Computed values

With r2SCAN+rVV10, we obtain for a 4-atom Sb cluster on TiN(111), with a full layer of O in the places of the next N (unreacted with the surface) (remark: this method missed its lab check; an idealized termination; the flat form isn't level) an energy of the heaped or upright form less the flat-lying form of -1.00 eV.

With r2SCAN+rVV10, we obtain for a cluster of 2 Bi atoms on the clean β-Si₃N₄(0001) surface (unreacted with the surface) (remark: this method missed its lab check; the surface is metastable, as it has a lower form) an energy of the heaped or upright form less the flat-lying form of 3.26 eV.